Calculated properties

[DFT-r2SCAN] Ta2NbCN2 (space group Amm2), (010) surface, 4.6 Å film: density of states within about 0.2 eV of the Fermi level = 0.980 states/eV per atom
[DFT-PBEsol] (110) CoPd surface (space group Pmmm, no. 47), d_slab = 6.4 Å: density of states within about 0.2 eV of the Fermi level = 1.133 states/eV per atom, spin polarisation near the Fermi level = -63.89 %, largest spin moment on one atom = 1.949 μB
[DFT (LDA)] Ge2SbAuTe5 (space group P3m1, no. 156): density of states within about 0.2 eV of the Fermi level = 0.543 states/eV per atom
[DFT (LDA)] CdI2-type FeBr2 (space group P-3m1, no. 164), sheet, 2-layer: density of states within about 0.2 eV of the Fermi level = 1.023 states/eV per atom, spin polarisation near the Fermi level = -100 %, largest spin moment on one atom = 3.442 μB
[r²SCAN+rVV10] GaAlNAs (space group R3m, no. 160): density of states within about 0.2 eV of the Fermi level = 0.127 states/eV per atom
[DFT-r2SCAN] MnCo2 (space group P-3m1): density of states within about 0.2 eV of the Fermi level = 1.485 states/eV per atom, mean Fermi velocity = 2.977 10⁵ m/s
[WC] (111) TaRu3 surface (space group Pm-3m, no. 221), d_slab = 8.9 Å: density of states within about 0.2 eV of the Fermi level = 1.066 states/eV per atom
[DFT-PBE] L12 TiCo3: density of states within about 0.2 eV of the Fermi level = 1.270 states/eV per atom, mean Fermi velocity = 2.352 10⁵ m/s, spin polarisation near the Fermi level = -45.25 %, largest spin moment on one atom = 0.976 μB
[DFT (LDA)] L11 CoPt (space group R-3m), (11-20) surface, 5.3 Å film: density of states within about 0.2 eV of the Fermi level = 1.356 states/eV per atom, spin polarisation near the Fermi level = -71.22 %, largest spin moment on one atom = 1.990 μB
[r²SCAN+rVV10] HfTaPtSe6 (space group Cm), sheet, 2 layers (remark: doubtful): density of states within about 0.2 eV of the Fermi level = 0.408 states/eV per atom
[DFT-PBE] NiSi, (001) film, around 11 Å in thickness: density of states within about 0.2 eV of the Fermi level = 0.367 states/eV per atom
[DFT-PBE] (11-20) hexagonal MoP surface, d_slab = 6.4 Å: density of states within about 0.2 eV of the Fermi level = 0.749 states/eV per atom
[AM05] (11-20) TaPbSe2 surface (space group P-6m2, no. 187), d_slab = 8.5 Å (remark: doubtful): density of states within about 0.2 eV of the Fermi level = 0.321 states/eV per atom
[rSCAN] (10-10) NiAuSn2 surface (space group P-3m1, no. 164), d_slab = 10.8 Å: density of states within about 0.2 eV of the Fermi level = 0.573 states/eV per atom
[DFT-PBEsol] ScIr3, (111) film, about 9 Å thick: density of states within about 0.2 eV of the Fermi level = 1.011 states/eV per atom
[PBE+D4] BaCa5 (space group C2/m): density of states within about 0.2 eV of the Fermi level = 1.205 states/eV per atom
[r²SCAN+rVV10] ordered NiSi0.5Ge0.5 (space group Pmc21, no. 26): density of states within about 0.2 eV of the Fermi level = 0.242 states/eV per atom
[DFT-r2SCAN] (11-20) MoRu surface (space group P-6m2, no. 187), d_slab = 8.2 Å: density of states within about 0.2 eV of the Fermi level = 0.917 states/eV per atom
[DFT-PBEsol] (100) TiVO4 surface (space group Cmmm, no. 65), d_slab = 9.6 Å: density of states within about 0.2 eV of the Fermi level = 0.335 states/eV per atom, spin polarisation near the Fermi level = 89.87 %, largest spin moment on one atom = 0.950 μB
[DFT-PBEsol] RhCo (space group R-3m), (11-20) surface, 9.1 Å film: density of states within about 0.2 eV of the Fermi level = 1.507 states/eV per atom, spin polarisation near the Fermi level = -23.59 %, largest spin moment on one atom = 1.930 μB
[DFT-PBEsol] Co, (0001) film, around 14 Å in thickness: density of states within about 0.2 eV of the Fermi level = 0.900 states/eV per atom, spin polarisation near the Fermi level = -64.40 %, largest spin moment on one atom = 1.742 μB
[DFT-PBEsol] (110) Fe2Ni surface (space group Cmme, no. 67), d_slab = 5.8 Å: density of states within about 0.2 eV of the Fermi level = 1.078 states/eV per atom, spin polarisation near the Fermi level = -60.14 %, largest spin moment on one atom = 2.787 μB
[DFT-PBE] BeOs2Si, (110) film, about 8 Å thick, orientation given in the ordered crystal's axes, with cadmium in place of the outermost beryllium: density of states within about 0.2 eV of the Fermi level = 0.737 states/eV per atom
[DFT-PBE] (100) rutile IrO2 surface, d_slab = 4.5 Å: density of states within about 0.2 eV of the Fermi level = 0.931 states/eV per atom
[DFT-PBEsol] NiAg, (110) film, roughly 8 Å in thickness, outermost Ag sites occupied by Au: density of states within about 0.2 eV of the Fermi level = 1.416 states/eV per atom, spin polarisation near the Fermi level = -70.64 %, largest spin moment on one atom = 0.464 μB
[DFT-PBE] (11-20) GeSiCSn surface (space group P3m1, no. 156), d_slab = 5.6 Å: density of states within about 0.2 eV of the Fermi level = 0.344 states/eV per atom
[DFT (LDA)] TiNi2Al3 (space group P-3m1), (10-10) surface, 4.8 Å film: density of states within about 0.2 eV of the Fermi level = 0.898 states/eV per atom
[DFT-PBE] (100) Co2NiSi6 surface (space group I4/mmm, no. 139), d_slab = 7.6 Å: density of states within about 0.2 eV of the Fermi level = 0.521 states/eV per atom
[DFT-PBE] (100) HfWO4 surface (space group I-4m2, no. 119), d_slab = 6.0 Å: density of states within about 0.2 eV of the Fermi level = 0.426 states/eV per atom
[PW91] bcc In: density of states within about 0.2 eV of the Fermi level = 0.467 states/eV per atom, mean Fermi velocity = 15.02 10⁵ m/s
[DFT-r2SCAN] (100) ScNbB2 surface (space group Pmn21, no. 31), d_slab = 4.7 Å: density of states within about 0.2 eV of the Fermi level = 0.480 states/eV per atom
[DFT-PBEsol] LiZn, (111) film, around 14 Å in thickness: density of states within about 0.2 eV of the Fermi level = 0.341 states/eV per atom